DFT results

Q: What does DFT-r2SCAN give for PdGe13Si17P in P1, #1?
A: The mean Bader atomic volume of palladium is 23.9 Å³, the mean Bader atomic volume of germanium is 22.5 Å³, the mean Bader atomic volume of silicon is 19.6 Å³ and the mean Bader atomic volume of phosphorus is 23.5 Å³.